Simulation summary

GGA-PBEsol run on tetragonal Ti2Hg (I4/mmm) finished: heat of formation = -0.2 eV per atom